diindium pentatelluride (I4/m, #87) by MACE-MPA-0 (machine-learned potential) => E_form -0.25 eV per atom [experimental value: In2Te5 (phase not stated): formation enthalpy = -175.3 kJ/mol (298.15 K)]